First-principles data

[r2SCAN+rVV10] Ga2S2Te (R3m): heat of formation = -0.49 eV atom⁻¹
[HSE] Co4Rh (R-3m): heat of formation = -0.16 eV atom⁻¹
[SevenNet-l3i5 (machine-learned potential)] pyrochlore La2Hf2O7 (Fd-3m): heat of formation = -3.60 eV atom⁻¹
[PET-OMAD-S (machine-learned potential)] VCuN2 (R-3m): heat of formation = -0.27 eV atom⁻¹
[AM05] tetragonal IrV: heat of formation = -0.49 eV atom⁻¹
[PET-OMat-S (machine-learned potential)] Al4Cu2Ag (Cmmm): heat of formation = -0.07 eV atom⁻¹
[RPA@r2SCAN] PbPt4 (I4/m): heat of formation = -0.01 eV atom⁻¹
[PET-OMat-S+D3(BJ) (machine-learned potential)] ZnMg5Te3Se3 (R3): heat of formation = -0.92 eV atom⁻¹
[GGA-PBEsol] Pb3PO4F3 (P1): heat of formation = -2.06 eV atom⁻¹
[DFT-LDA] ZnPtSr2 (Amm2): heat of formation = -0.57 eV atom⁻¹
[rev-vdW-DF2] CuRhTi (C2/c) (remark: doubtful: it includes the strain energy of another functional's geometry): heat of formation = -0.48 eV atom⁻¹
[HSE] GaZnMg2Ba (I4mm): heat of formation = -0.25 eV atom⁻¹
[SCAN] Pb2Pt (Fm-3m): heat of formation = -0.23 eV atom⁻¹
[DFT-LDA] SnCd2O4 (Pbam) (remark: doubtful: it includes the strain energy of another functional's geometry): heat of formation = -1.64 eV atom⁻¹
[DFT-LDA] InHf2Mg (Fm-3m): heat of formation = 0.02 eV atom⁻¹
[GGA-PBEsol] Zr2CO (P4/mmm): heat of formation = -1.82 eV atom⁻¹
[r²SCAN] KNaLi2Te2 (P4mm): heat of formation = -1.21 eV atom⁻¹
[r²SCAN] Cs3RbPd2Te2Se2 (P1): heat of formation = -1.00 eV atom⁻¹
[RPA@r2SCAN] CdBa2H6 (Fm-3m): heat of formation = -0.33 eV atom⁻¹
[HSE] SnNiAuPd (P3m1): heat of formation = -0.09 eV atom⁻¹
[DFT-LDA] IrNaK2H6 (Fm-3m): heat of formation = -0.50 eV atom⁻¹
[GGA-PBEsol] Zr3Ta2HfN6 (P-6m2): heat of formation = -1.65 eV atom⁻¹
[GAM] ZnCa2O2ClBr (I4mm): heat of formation = -1.91 eV atom⁻¹
[optB88-vdW] Sr2MgIn3 (Cm) (remark: doubtful: it includes the strain energy of another functional's geometry): heat of formation = -0.50 eV atom⁻¹
[GGA-PBEsol] Li2NaZnF6 (Fm-3m): heat of formation = -2.14 eV atom⁻¹
[LAK] ZnAuPdSc (F-43m): heat of formation = -0.64 eV atom⁻¹
[rev-vdW-DF2] LaCuO2 (P63/mmc) (remark: doubtful: it includes the strain energy of another functional's geometry): heat of formation = -2.49 eV atom⁻¹
[HSE] InZnHf4N2 (P-6m2): heat of formation = -1.04 eV atom⁻¹
[r²SCAN] IrTaGe (P-6m2): heat of formation = -0.52 eV atom⁻¹
[HSE] SnInCu (P21/m) (remark: doubtful: it includes the strain energy of another functional's geometry): heat of formation = 0.02 eV atom⁻¹
[RPA@r2SCAN] TiVSi (P4/nmm): heat of formation = -0.63 eV atom⁻¹
[DFT-LDA] Ca2AgAuCu2Si4 (C222) (remark: doubtful: it includes the strain energy of another functional's geometry): heat of formation = -0.45 eV atom⁻¹